First-principles data

One impact of a neutral 35 eV Ar atom on initially adsorbate-free p(2×2) asymmetric-dimer Si(100) slab with Cl added at an areal density of 10.2 nm⁻² (incident along the surface normal, impact point 0.1 Å from the centre of the widest gap among the topmost atoms, path 0.29 Å from Cl at 1.1 Å below the top and 0.60 Å from Si at 3.0 Å below the top, substrate at 0 K, snapshot at maximum force on the projectile) was studied in r²SCAN (remark: not checked against measurements; one trajectory, not a mean), where its PE vs. resting slab + distant projectile equals 18.14 eV.